Calculated properties

PBEsol run on Co₄Cu in I4/m finished: magnetic moment = 1.28 μB/atom
PBEsol+D3(BJ)-ATM run on BaUTe₄ (110) surface in C2/m, 11.1 Å film finished: magnetic moment = 0.33 μB/atom
r2SCAN run on ThCrS₃ (001) surface in Pnma, 11.7 Å film (remark: not the ground state) finished: magnetic moment = 0.80 μB/atom
r2SCAN run on GdRu₄Sn₆ (001) surface in I-42m, 9.8 Å film finished: magnetic moment = 0.67 μB/atom